First-principles data

| crystal | symmetry | case | functional | remark | result |
|---|---|---|---|---|---|
| BiSbTe3 | C2/m | - | vdW-DF2 | - | volume 40 Å3/atom |
| Hf8TeSeS2 | Imm2 | - | SG4 | - | density of states within about 0.4 eV of the Fermi energy 0.445 states/eV per atom; E<sub>mix</sub> (ref. Hf<sub>4</sub>SeS and Hf<sub>4</sub>TeS, both P-6m2) 13.89 meV per atom |
| ordered AgAlSe<sub>1.5</sub>Te<sub>0.5</sub> | C2 | - | GGA-PBEsol | doubtful | total (electronic + ionic) dielectric constant 10 |
| La<sub>3</sub>NAs<sub>2</sub> | Immm | - | PET-OMAD-S (machine-learned potential) | without LO-TO splitting | top zone-centre optical mode 342 cm^-1 |
| ZrVSi | P4/nmm | - | PET-OMAD-S (machine-learned potential) | - | lowest Γ-point phonon frequency excluding acoustic modes (imaginary reported as negative) 144.1 cm^-1 |
| ordered Sc<sub>0.5</sub>In<sub>0.5</sub>WN<sub>3</sub> | Pm | biaxial ε<sub>∥</sub> = -2%, (100) plane | HSE | without LO-TO splitting | top zone-centre optical mode 1015 cm^-1 |
| L12 AlPt<sub>3</sub> | - | - | rMS-RPBEl | - | density of states within about 0.2 eV of the Fermi energy 0.613 states/eV per atom; mean Fermi speed 3.911 10⁵ m/s |
| Sn<sub>3</sub>Si<sub>4</sub>C<sub>3</sub> | Cm | - | AM05 | - | density of states within about 0.4 eV of the Fermi energy 0.187 states/eV per atom |
| ordered Sc<sub>0.5</sub>In<sub>0.5</sub>N | R-3m | at 2 GPa | HSE | - | theoretical band gap 3.1 eV |
| MgBeSn2As4 | I-4 | - | r²SCAN | - | lowest Γ-point phonon frequency excluding acoustic modes (imaginary reported as negative) 74.10 cm^-1 |
| CdIn2SnO6 | R3 | +1.5% uniaxial strain along [1-100] | r²SCAN | without LO-TO splitting | top zone-centre optical mode 617 cm^-1 |
| MgAs<sub>2</sub>O<sub>6</sub> | P-31m | - | MS2 | - | electron band mass 0.36 m₀ |
| Cu<sub>2</sub>ZnSnS<sub>3</sub>Se | P1 | +1% strain applied along the [010] axis | r²SCAN | without LO-TO splitting | top zone-centre optical mode 332 cm^-1 |
| Ta<sub>4</sub>CuAu<sub>2</sub> | Cmmm | - | PET-OMat-S (machine-learned potential) | - | volume 17 Å3/atom |
| Hf<sub>2</sub>Ti<sub>2</sub>O | P-3m1 | - | LDA | - | volume 16 Å3/atom |
| Al<sub>4</sub>Pb | I4/m | - | LDA | - | density of states within about 0.2 eV of the Fermi energy 0.438 states/eV per atom |